Relaxed structures from a DFT study of Al on Si's site at the perfect screw dislocation in Si (Fd-3m)

They can include metastable forms and reference structures, such as a clean host or a free molecule. Learned potentials proposed many of the starting structures, and made any amorphous part.

The defect in the dipole's cell (AlSi575, net moment 1 μB), relaxed in r2SCAN:
576
Lattice="20.3435 -18.8596 1.9249 19.8426 18.8596 -1.9245 0 0 15.3992" pbc="T T T"
Si 28.893 9.817 -0.955
Si 13.285 8.966 -0.689
Si 26.659 9.073 -0.729
Si 13.281 6.61 -0.624
Si 15.505 9.771 -0.551
Si 24.413 13.01 -0.574
Si 17.766 5.876 -0.457
Si 24.443 5.926 -0.523
Si 19.976 9.04 -0.49
Si 22.198 9.845 -0.532
Si 15.504 12.13 -0.521
Si 22.19 12.204 -0.484
Si 19.985 6.683 -0.445
Si 17.722 12.933 -0.446
Si 17.794 3.522 -0.316
Si 17.7 15.289 -0.319
Si 19.912 16.105 -0.296
Si 19.85 18.457 -0.054
Si 13.571 -0.451 0.048
Si 15.736 0.365 -0.027
Si 39.058 0.386 0.001
Si 5.596 0.443 0.076
Si 28.747 0.505 0.301
Si 24.634 -3.52 0.4
Si 13.505 -2.81 0.358
Si 5.486 2.787 0.353
Si 34.502 3.466 0.371
Si 26.851 -2.717 0.546
Si 11.319 -3.7 0.642
Si 32.304 2.627 0.568
Si 7.718 3.51 0.605
Si 11.307 -6.019 0.716
Si 7.711 5.884 0.701
Si 29.142 -6.672 0.84
Si 30.014 6.691 0.846
Si 30.017 9.042 0.933
Si 9.055 -6.684 1.043
Si 9.926 6.653 1.05
Si 9.925 9.016 0.971
Si 31.357 -5.901 1.185
Si 27.767 6.003 1.182
Si 12.161 9.76 1.192
Si 25.548 9.85 1.243
Si 31.348 -3.526 1.278
Si 12.206 2.679 1.35
Si 27.719 3.682 1.272
Si 14.411 5.846 1.348
Si 25.546 12.215 1.302
Si 6.763 -2.662 1.375
Si 16.635 6.644 1.442
Si 23.327 6.707 1.412
Si 16.628 9.001 1.39
Si 23.321 9.065 1.377
Si 18.849 9.806 1.434
Si 14.379 12.911 1.39
Si 4.545 -3.486 1.497
Si 33.581 -2.806 1.524
Si 14.427 3.487 1.495
Si 21.107 5.904 1.488
Si 18.84 12.162 1.473
Si 21.058 12.968 1.464
Si 10.287 -0.547 1.601
Si 18.919 2.736 1.643
Si 25.546 2.791 1.558
Si 21.131 3.547 1.623
Si 21.029 15.322 1.6
Si 33.467 -0.456 1.798
Si 23.33 -0.386 1.927
Si 2.196 0.417 1.9
Si 12.406 0.356 1.883
Si 18.99 0.386 1.908
Si 25.494 0.429 1.854
Si 35.691 0.363 1.895
Si 16.783 -0.43 1.956
Si 6.677 -0.337 2.022
Si 19.155 -16.122 2.17
Si 21.366 -15.306 2.194
Si 21.276 -3.543 2.211
Si 16.833 -2.783 2.186
Si 35.654 2.708 2.249
Si 21.345 -12.951 2.326
Si 19.086 -6.702 2.337
Si 21.304 -5.897 2.349
Si 14.62 -3.586 2.289
Si 23.486 -2.729 2.26
Si 4.361 3.575 2.279
Si 16.874 -12.222 2.365
Si 23.564 -12.149 2.404
Si 16.873 -9.862 2.419
Si 23.563 -9.792 2.438
Si 19.094 -9.059 2.378
Si 14.632 -5.941 2.418
Si 14.649 -13.027 2.453
Si 25.787 -6.632 2.515
Si 10.155 -2.771 2.509
Si 12.413 -9.088 2.619
Si 25.784 -8.986 2.577
Si 12.417 -6.74 2.629
Si 28.035 -3.501 2.588
Si 31.143 3.477 2.559
Si 28.025 -5.868 2.705
Si 8.815 2.87 2.652
Si 31.146 5.846 2.694
Si 28.79 0.551 2.816
Si 8.711 0.564 2.928
Si 28.89 9.841 2.907
Si 7.935 -5.864 3.035
Si 11.06 5.85 3.043
Si 32.507 -6.748 3.107
Si 28.896 2.858 3.097
Si 7.946 -3.495 3.152
Si 30.244 -2.774 3.225
Si 11.063 3.484 3.182
Si 13.285 6.635 3.232
Si 26.663 6.718 3.163
Si 13.278 8.998 3.167
Si 26.662 9.076 3.151
Si 24.44 5.932 3.337
Si 15.506 9.778 3.298
Si 22.194 9.838 3.316
Si 15.499 12.134 3.326
Si 24.41 13 3.265
Si 34.711 -3.591 3.443
Si 17.76 5.869 3.391
Si 19.98 6.677 3.402
Si 19.973 9.033 3.357
Si 22.188 12.196 3.363
Si 17.717 12.941 3.404
Si 36.922 -2.784 3.543
Si 3.396 -2.718 3.479
Si 15.567 2.699 3.477
Si 17.784 3.513 3.53
Si 24.443 3.577 3.474
Si 17.693 15.298 3.533
Si 22.237 2.766 3.576
Si 19.905 16.108 3.557
Si 26.762 -0.348 3.726
Si 3.242 -0.377 3.814
Si 36.872 -0.428 3.77
Si 15.608 0.357 3.831
Si 22.289 0.415 3.84
Si 32.49 0.356 3.846
Si 39.08 0.385 3.824
Si 19.833 18.459 3.819
Si 13.382 -0.457 3.93
Si 20.1 -0.404 3.864
Si 5.407 0.438 3.893
Si 22.494 -16.093 4.092
Si 18.029 -15.344 4.128
Si 17.95 -3.57 4.127
Si 20.161 -2.756 4.107
Si 30.374 -0.552 4.139
Si 24.634 -3.492 4.246
Si 13.491 -2.801 4.207
Si 5.475 2.796 4.203
Si 34.512 3.486 4.234
Si 18.005 -12.988 4.269
Si 24.687 -12.931 4.331
Si 20.225 -12.18 4.261
Si 20.219 -9.823 4.305
Si 22.442 -9.019 4.348
Si 15.754 -6.727 4.33
Si 22.436 -6.66 4.299
Si 17.972 -5.925 4.256
Si 13.533 -12.246 4.426
Si 15.755 -9.085 4.36
Si 24.658 -5.853 4.396
Si 26.853 -2.672 4.368
Si 32.29 2.679 4.393
Si 26.91 -12.151 4.504
Si 13.537 -9.891 4.497
Si 26.91 -9.796 4.518
Si 11.259 -3.524 4.457
Si 7.659 3.686 4.491
Si 11.266 -5.898 4.553
Si 7.67 6.004 4.567
Si 29.146 -6.688 4.694
Si 30.019 6.651 4.688
Si 29.139 -9.046 4.766
Si 9.93 9.025 4.822
Si 30.018 9.015 4.766
Si 9.048 -6.659 4.907
Si 9.923 6.667 4.895
Si 31.398 -6.024 5.019
Si 27.804 5.883 5.042
Si 31.409 -3.704 5.092
Si 27.811 3.507 5.143
Si 12.159 9.776 5.069
Si 25.532 9.874 5.093
Si 6.772 -2.694 5.196
Si 12.216 2.651 5.228
Si 14.411 5.833 5.196
Si 16.628 9 5.239
Si 23.314 9.068 5.229
Si 25.531 12.228 5.157
Si 14.383 12.907 5.247
Si 4.551 -3.503 5.335
Si 14.436 3.471 5.348
Si 21.099 5.907 5.339
Si 16.634 6.641 5.293
Si 23.318 6.711 5.265
Si 18.85 9.806 5.281
Si 18.843 12.164 5.319
Si 21.063 12.972 5.311
Si 33.595 -2.814 5.371
Si 8.691 0.533 5.449
Si 25.579 2.784 5.394
Si 21.038 15.329 5.446
Si 18.906 2.737 5.492
Si 21.116 3.552 5.475
Si 33.66 -0.454 5.677
Si 6.572 -0.37 5.728
Si 18.969 0.384 5.736
Si 25.687 0.44 5.67
Si 16.779 -0.434 5.76
Si 23.462 -0.375 5.768
Si 2.197 0.415 5.797
Si 35.825 0.361 5.754
Si 12.302 0.325 5.876
Si 19.166 -16.124 6.015
Si 21.377 -15.314 6.039
Si 16.824 -2.785 6.027
Si 14.614 -3.594 6.134
Si 21.288 -3.532 6.065
Si 23.505 -2.718 6.118
Si 35.674 2.702 6.091
Si 4.361 3.575 6.133
Si 21.352 -12.958 6.174
Si 16.88 -12.213 6.218
Si 19.098 -9.051 6.23
Si 19.092 -6.695 6.19
Si 21.312 -5.888 6.201
Si 14.658 -13.015 6.318
Si 23.572 -12.155 6.253
Si 16.876 -9.855 6.271
Si 23.565 -9.799 6.287
Si 14.63 -5.949 6.258
Si 12.406 -9.091 6.441
Si 25.792 -9.017 6.421
Si 12.407 -6.733 6.43
Si 25.785 -6.655 6.359
Si 28.007 -3.504 6.41
Si 8.822 2.756 6.359
Si 31.122 3.481 6.426
Si 28.01 -5.87 6.547
Si 10.164 -2.88 6.503
Si 31.134 5.85 6.557
Si 30.359 -0.581 6.659
Si 28.892 9.814 6.746
Si 10.267 -0.574 6.779
Si 7.917 -5.856 6.897
Si 30.256 -2.888 6.933
Si 11.043 5.846 6.886
Si 32.502 -6.729 7.005
Si 7.915 -3.492 7.033
Si 11.03 3.479 7.005
Si 26.657 6.724 6.968
Si 13.285 8.966 7.011
Si 26.658 9.073 6.972
Si 28.917 2.758 7.09
Si 13.28 6.61 7.076
Si 15.505 9.772 7.148
Si 24.412 13.011 7.127
Si 17.765 5.877 7.243
Si 24.442 5.926 7.178
Si 19.974 9.041 7.21
Si 22.196 9.846 7.169
Si 15.503 12.13 7.179
Si 22.188 12.205 7.216
Si 34.712 -3.601 7.292
Si 3.414 -2.719 7.321
Si 15.582 2.707 7.337
Si 24.455 3.571 7.312
Si 19.984 6.684 7.256
Si 17.721 12.933 7.253
Si 36.919 -2.785 7.403
Si 22.242 2.766 7.413
Si 17.792 3.523 7.386
Si 17.7 15.289 7.381
Si 19.911 16.105 7.403
Si 32.397 0.32 7.551
Si 22.289 0.413 7.643
Si 19.849 18.457 7.647
Si 13.57 -0.451 7.748
Si 3.371 -0.375 7.673
Si 20.082 -0.403 7.689
Si 26.667 -0.372 7.715
Si 36.875 -0.434 7.668
Si 15.735 0.365 7.673
Si 39.064 0.386 7.696
Si 5.595 0.443 7.775
Si 22.494 -16.091 7.951
Si 18.041 -15.339 7.971
Si 17.943 -3.565 7.973
Si 20.154 -2.754 7.952
Si 28.787 0.532 7.992
Si 18.012 -12.985 8.117
Si 20.23 -12.179 8.106
Si 22.437 -6.664 8.148
Si 17.965 -5.921 8.105
Si 24.645 -3.506 8.099
Si 13.504 -2.81 8.058
Si 5.486 2.787 8.053
Si 34.526 3.468 8.073
Si 24.689 -12.929 8.19
Si 20.222 -9.824 8.152
Si 15.75 -9.082 8.211
Si 22.443 -9.02 8.196
Si 15.745 -6.724 8.181
Si 24.66 -5.864 8.243
Si 26.866 -2.697 8.243
Si 32.307 2.646 8.195
Si 13.523 -12.231 8.283
Si 13.523 -9.866 8.346
Si 11.319 -3.7 8.341
Si 7.718 3.51 8.305
Si 26.905 -12.129 8.402
Si 26.908 -9.779 8.395
Si 11.306 -6.02 8.416
Si 7.71 5.884 8.401
Si 29.144 -6.673 8.539
Si 29.144 -9.036 8.618
Si 30.02 6.667 8.555
Si 30.023 9.028 8.624
Si 9.055 -6.685 8.744
Si 9.925 6.653 8.749
Si 9.925 9.016 8.671
Si 31.358 -5.904 8.884
Si 27.768 6.003 8.882
Si 12.161 9.76 8.892
Si 25.549 9.849 8.945
Si 31.351 -3.53 8.979
Si 12.205 2.68 9.05
Si 27.76 3.684 8.965
Si 14.41 5.846 9.048
Si 25.546 12.215 9.002
Si 6.761 -2.658 9.075
Si 16.633 6.646 9.142
Si 23.329 6.708 9.114
Si 16.627 9.002 9.091
Si 23.32 9.066 9.077
Si 18.847 9.807 9.134
Si 14.379 12.911 9.092
Si 4.544 -3.485 9.198
Si 33.589 -2.819 9.215
Si 25.573 2.794 9.243
Si 14.425 3.488 9.195
Si 21.109 5.904 9.189
Si 18.838 12.163 9.174
Si 21.056 12.969 9.164
Si 10.286 -0.547 9.3
Si 18.918 2.736 9.344
Si 21.131 3.548 9.324
Si 21.027 15.323 9.301
Si 33.488 -0.482 9.483
Si 23.339 -0.382 9.624
Si 2.196 0.417 9.599
Si 12.405 0.356 9.582
Si 18.99 0.386 9.608
Si 25.505 0.434 9.551
Si 35.705 0.357 9.593
Si 16.782 -0.43 9.656
Si 6.675 -0.335 9.723
Si 19.168 -16.122 9.863
Si 21.375 -15.305 9.888
Si 21.279 -3.54 9.91
Si 16.832 -2.783 9.886
Si 35.681 2.704 9.937
Si 21.347 -12.95 10.026
Si 19.088 -6.701 10.036
Si 21.306 -5.895 10.048
Si 14.62 -3.587 9.988
Si 23.49 -2.724 9.959
Si 4.36 3.575 9.979
Si 16.88 -12.221 10.065
Si 23.566 -12.147 10.103
Si 16.874 -9.862 10.119
Si 23.565 -9.79 10.137
Si 19.096 -9.057 10.077
Si 14.632 -5.943 10.117
Si 14.657 -13.028 10.158
Si 25.79 -6.629 10.214
Si 10.154 -2.77 10.208
Si 31.175 3.466 10.236
Si 12.414 -9.089 10.32
Si 25.785 -8.984 10.276
Si 12.417 -6.74 10.328
Si 28.04 -3.498 10.286
Si 28.027 -5.865 10.403
Si 8.814 2.87 10.352
Si 31.157 5.836 10.406
Si 28.807 0.562 10.514
Si 8.71 0.564 10.628
Si 28.892 9.841 10.596
Si 7.934 -5.86 10.732
Si 11.059 5.851 10.743
Si 32.507 -6.749 10.808
Si 28.926 2.866 10.802
Si 7.945 -3.492 10.85
Si 30.248 -2.772 10.925
Si 11.062 3.484 10.883
Si 13.284 6.635 10.932
Si 26.673 6.714 10.872
Si 13.277 8.998 10.867
Si 26.667 9.073 10.85
Si 24.446 5.932 11.037
Si 15.505 9.78 11
Si 22.194 9.838 11.016
Si 15.497 12.136 11.029
Si 24.41 13 10.965
Si 34.71 -3.593 11.144
Si 17.759 5.87 11.09
Si 19.979 6.677 11.101
Si 19.972 9.034 11.057
Si 22.188 12.196 11.062
Si 17.716 12.941 11.106
Si 36.922 -2.786 11.245
Si 3.394 -2.716 11.179
Si 15.566 2.7 11.176
Si 17.783 3.513 11.23
Si 24.462 3.577 11.166
Si 17.691 15.297 11.235
Si 22.249 2.767 11.271
Si 19.903 16.108 11.259
Si 26.774 -0.341 11.423
Si 3.24 -0.376 11.515
Si 36.872 -0.433 11.474
Si 32.517 0.326 11.511
Si 15.608 0.357 11.531
Si 22.293 0.416 11.537
Si 39.079 0.384 11.526
Si 19.83 18.459 11.522
Si 13.382 -0.456 11.63
Si 20.103 -0.402 11.561
Si 5.405 0.439 11.594
Si 22.493 -16.093 11.793
Si 18.046 -15.344 11.816
Si 17.952 -3.569 11.825
Si 20.163 -2.754 11.806
Si 30.389 -0.549 11.831
Si 24.638 -3.488 11.945
Si 13.491 -2.8 11.906
Si 5.472 2.797 11.905
Si 34.538 3.477 11.904
Si 18.007 -12.988 11.97
Si 24.686 -12.931 12.031
Si 20.226 -12.179 11.961
Si 20.221 -9.822 12.004
Si 22.443 -9.018 12.047
Si 15.755 -6.726 12.029
Si 22.438 -6.659 11.998
Si 17.973 -5.924 11.955
Si 32.352 2.623 12.031
Si 13.539 -12.244 12.129
Si 15.756 -9.083 12.06
Si 24.661 -5.851 12.095
Si 26.857 -2.668 12.065
Si 26.909 -12.15 12.204
Si 13.539 -9.889 12.199
Si 26.91 -9.796 12.218
Si 11.259 -3.523 12.155
Si 7.657 3.686 12.191
Si 11.267 -5.897 12.252
Si 7.67 6.005 12.267
Si 29.146 -6.687 12.394
Si 30.03 6.671 12.395
Si 29.139 -9.045 12.466
Si 9.929 9.026 12.522
Si 30.017 9.027 12.457
Si 9.049 -6.658 12.599
Si 9.922 6.667 12.595
Si 31.397 -6.022 12.719
Si 31.408 -3.703 12.794
Si 27.82 5.88 12.751
Si 12.158 9.777 12.769
Si 25.534 9.874 12.792
Si 6.772 -2.693 12.896
Si 12.215 2.65 12.927
Si 27.836 3.503 12.864
Si 14.411 5.833 12.895
Si 16.628 9 12.938
Si 23.316 9.067 12.927
Si 25.532 12.227 12.855
Si 4.551 -3.502 13.035
Si 14.435 3.47 13.048
Si 21.101 5.907 13.036
Si 16.634 6.641 12.992
Si 23.319 6.709 12.963
Si 18.851 9.805 12.982
Si 18.843 12.163 13.019
Si 14.381 12.911 12.951
Si 21.064 12.972 13.011
Si 33.593 -2.814 13.075
Si 8.691 0.534 13.149
Si 25.592 2.785 13.091
Si 21.039 15.329 13.145
Si 18.91 2.737 13.188
Si 21.122 3.552 13.17
Si 33.654 -0.454 13.38
Si 6.571 -0.369 13.427
Si 18.971 0.385 13.433
Si 25.692 0.438 13.37
Si 16.781 -0.432 13.459
Si 23.465 -0.374 13.465
Si 2.194 0.415 13.499
Si 35.821 0.36 13.455
Si 12.302 0.325 13.576
Si 19.162 -16.125 13.715
Si 21.374 -15.315 13.74
Si 16.826 -2.783 13.726
Si 14.616 -3.591 13.832
Si 21.289 -3.531 13.764
Si 23.505 -2.718 13.817
Si 35.663 2.701 13.788
Si 4.357 3.575 13.835
Si 21.351 -12.959 13.875
Si 16.876 -12.214 13.918
Si 19.098 -9.051 13.928
Si 19.093 -6.694 13.889
Si 21.312 -5.888 13.9
Si 14.656 -13.022 14.02
Si 23.57 -12.156 13.953
Si 16.878 -9.855 13.971
Si 23.564 -9.8 13.986
Si 14.632 -5.945 13.957
Si 12.409 -9.085 14.141
Si 25.791 -9.017 14.12
Si 12.41 -6.728 14.129
Si 25.784 -6.656 14.058
Si 28.005 -3.504 14.11
Si 8.822 2.756 14.058
Al 31.107 3.461 14.059
Si 28.009 -5.87 14.246
Si 10.165 -2.88 14.202
Si 31.14 5.891 14.273
Si 30.346 -0.572 14.358
Si 10.267 -0.575 14.479
Si 7.918 -5.858 14.593
Si 30.253 -2.881 14.632
Si 11.043 5.846 14.585
Si 32.501 -6.728 14.706
Si 7.916 -3.493 14.73
Si 11.03 3.479 14.704
Si 26.658 6.724 14.668
Si 28.875 2.726 14.86
Si 34.707 -3.594 14.999
Si 3.414 -2.719 15.021
Si 15.583 2.707 15.035
Si 24.458 3.57 15.009
Si 36.917 -2.784 15.106
Si 22.243 2.766 15.109
Si 32.382 0.328 15.251
Si 22.291 0.413 15.34
Si 3.371 -0.375 15.373
Si 20.084 -0.401 15.388
Si 26.642 -0.402 15.42
Si 36.868 -0.433 15.37
Si 22.488 -16.091 15.654
Si 18.032 -15.341 15.674
Si 17.946 -3.56 15.672
Si 20.157 -2.751 15.651
Si 18.008 -12.987 15.817
Si 20.226 -12.182 15.806
Si 22.432 -6.67 15.848
Si 17.97 -5.915 15.804
Si 24.688 -12.93 15.89
Si 20.219 -9.827 15.852
Si 15.759 -9.068 15.909
Si 22.44 -9.025 15.895
Si 15.752 -6.714 15.88
Si 24.653 -5.874 15.943
Si 13.52 -12.207 15.978
Si 13.538 -9.851 16.045
Si 26.904 -12.129 16.102
Si 26.907 -9.779 16.095
Si 29.143 -9.035 16.317
